Simulation summary

Compound & Space group & System & Theory & Remark & Result \\
\hline
alpha-Al2O3 & R-3c & Ca on Al's site next to Hf on Al's site, charge +2, spin 1, about C1 symmetry, nucleus: O with 4 Al at 1.88 to 2.16 Å and 1 O at 2.13 Å, 7.15 Å from the atom with the most spin & r2SCAN on HSE06 geometries & - & C$_Q$(¹⁷O) -7.16 MHz; site spin magnetisation (Voronoi-cell integration) 0.434 electrons \\
monoclinic HfO$_2$ & P2$_1$/c & Ca$_{\mathrm{Hf}}$–S$_{\mathrm{O}}$ center, charge -1, spin 1/2, on the O site with 3 Hf at a mean 2.08 Å, about C1 symmetry, nucleus: O with 3 Hf at 2.08 to 2.15 Å, 2.57 Å from the atom with the most spin & r2SCAN on HSE06 geometries & this charge is never the stable one; the sign means little, as η is near 1 & C$_Q$(¹⁷O) -1.23 MHz \\